Pb₃SSe₂ in P-3m1
functional: DFT (PBE)
remark: doubtful: the gap is so narrow that the bands may be inverted
conduction-band effective mass: 0.12 m_e

AlCl3, sheet, -2% biaxial strain in its plane
functional: WC
computed VBM–CBM gap: 5.55 eV

CrWN₂ in Pmm2, +2% uniaxial strain parallel to [010]
functional: DFT (PBEsol)
near-Fermi-level density of states (DOS, window half-width ≈ 0.2 eV): 0.639 states/eV per atom
Fermi velocity averaged over the Fermi surface: 3.351 10⁵ m/s
E(ε) − E(0): 6.812 meV/atom
σ (uniaxial, tension positive): 11.86 GPa

Ti₂AgCu in P4mm
functional: AM05
near-Fermi-level density of states (DOS, window half-width ≈ 0.2 eV): 0.583 states/eV per atom
Fermi velocity averaged over the Fermi surface: 3.722 10⁵ m/s